DFT results

According to r²SCAN, BaPd4As2 [Cmmm] has a reflectance at 450 nm of 43 %, a reflectance at 550 nm of 45 %, a reflectance at 633 nm of 44 % and a reflectance at 650 nm of 44 %.
According to r2SCAN+rVV10 shifted to the HSE06 gap, Rb2NdYS4 [P2/m] has an index of refraction at 589 nm for light polarized perpendicular to the ab-plane of 2.17, a real part of the refractive index for E ∥ b at 589 nm of 2.29 and a refractive index for 589 nm light polarised parallel to the a-axis of 2.29.